Simulation summary

Compound & Case & Functional & Remark & Result \\
\hline
amorphous In-Ga-Zn oxide (In:Ga:Zn = 1:1:2) & Zn atom (neighbours O at 1.91, 1.95, 2.00 and 2.05 Å; nearest metal Zn at 3.00 Å), defect-free, quenched sample 5 & HSE06 ΔSCF on r²SCAN geometries & not checked against measurements; a learned potential made the glass & Zn 2p XPS binding energy shift vs. the mean over Zn atoms in the defect-free film -0.20 eV \\
amorphous indium zinc oxide with an atomic In:Zn ratio of 1:3 & Zn atom (neighbours O at 1.83, 1.84 and 2.00 Å; nearest metal Zn at 2.94 Å; 2.37 Å from the defect) at an O vacancy (charge +2; the missing O was bonded to 4 Zn; nearest metals Zn at 2.4 Å, Zn at 2.5 Å, Zn at 2.6 Å, Zn at 2.6 Å and Zn at 3.3 Å) & HSE06 ΔSCF on r²SCAN geometries & not checked against measurements; a learned potential made the glass; includes a lasting rearrangement of the glass; without the cell's charged background, about 0.2 eV higher per unit of positive charge & Zn 2p XPS binding energy shift vs. the mean over Zn atoms in the defect-free film 0.55 eV \\
amorphous InGaZnO4 (cooled at 3 K/ps) & Zn atom (neighbours O at 1.90, 1.92, 1.95 and 2.12 Å; nearest metal Zn at 2.82 Å; 2.53 Å from the defect) at interstitial H (charge +1; as a hydroxyl; nearest metals Zn at 2.4 Å, Zn at 2.5 Å, In at 2.6 Å, Ga at 2.9 Å and In at 3.0 Å) & r²SCAN ΔSCF & not checked against measurements; a learned potential made the glass; includes a lasting rearrangement of the glass; without the cell's charged background, about 0.2 eV higher per unit of positive charge & Zn 2p XPS binding energy shift vs. the mean over Zn atoms in the defect-free film 0.29 eV \\
amorphous InGaZnO_x (In/Ga/Zn molar ratio 2/1/2) & Zn atom (neighbours O at 1.89, 2.00, 2.01 and 2.13 Å; nearest metal Zn at 2.99 Å; 3.56 Å from the defect) at interstitial H (charge +1; as a hydroxyl; nearest metals Ga at 2.3 Å, Zn at 2.5 Å, In at 2.5 Å, Ga at 2.6 Å and Zn at 2.9 Å) & r²SCAN ΔSCF & not checked against measurements; a learned potential made the glass; without the cell's charged background, about 0.2 eV higher per unit of positive charge & Zn 2p XPS binding energy shift vs. the mean over Zn atoms in the defect-free film 0.21 eV \\
amorphous InGaZnO_x (In/Ga/Zn molar ratio 1/1/4) & Zn atom (neighbours O at 2.07, 2.10, 2.13 and 2.27 Å; H at 1.67 Å; nearest metal In at 2.80 Å; 1.67 Å from the defect) at an O vacancy holding one H (charge -1; as H on metal; the missing O was bonded to 1 In and 3 Zn; nearest metals Ga at 1.5 Å, In at 1.8 Å, Zn at 2.5 Å, Zn at 2.6 Å and Zn at 3.3 Å) & HSE06 ΔSCF on r²SCAN geometries & not checked against measurements; a learned potential made the glass; metals trap two of the electrons, and in HSE06 such forms are almost never as stable as charge +1; without the cell's charged background, about 0.2 eV higher per unit of positive charge & Zn 2p XPS binding energy shift vs. the mean over Zn atoms in the defect-free film 0.32 eV \\
amorphous InGaZnO_x (In/Ga/Zn molar ratio 2/1/3) & Zn atom (neighbours O at 1.93, 1.93, 1.97 and 2.00 Å; nearest metal Zn at 2.82 Å; 3.79 Å from the defect) at interstitial H (charge +1; as a hydroxyl; nearest metals Zn at 2.3 Å, Zn at 2.4 Å, Ga at 2.5 Å, In at 2.9 Å and In at 2.9 Å) & r²SCAN ΔSCF & not checked against measurements; a learned potential made the glass; without the cell's charged background, about 0.2 eV higher per unit of positive charge & Zn 2p XPS binding energy shift vs. the mean over Zn atoms in the defect-free film 0.01 eV \\
B4 ZnO & substitutional Hg on the Zn site, charge 0, atom: Zn with 4 O at 1.97 to 1.99 Å, 5.2 Å from the defect & PBEsol ΔSCF on r²SCAN geometries & such values missed their lab check, which had only other elements & binding-energy shift of the Zn 2p photoemission peak from its position in the defect-free material 0.04 eV \\
amorphous InGaZnO_x (In/Ga/Zn molar ratio 3/1/1) & Zn atom (with a share of the trapped electrons; neighbours O at 1.89, 1.98 and 2.27 Å; nearest metal Ga at 2.33 Å; 1.76 Å from the defect) at an O vacancy holding one H (charge -1; as H on metal; the missing O was bonded to 2 In and 1 Zn; nearest metals Ga at 1.1 Å, Zn at 1.8 Å, Zn at 2.0 Å, In at 3.3 Å and Zn at 3.4 Å) & HSE06 ΔSCF on r²SCAN geometries & not checked against measurements; a learned potential made the glass; it may ionize in a larger cell; metals trap two of the electrons, and in HSE06 such forms are almost never as stable as charge +1; without the cell's charged background, about 0.2 eV higher per unit of positive charge & Zn 2p XPS binding energy shift vs. the mean over Zn atoms in the defect-free film -0.16 eV \\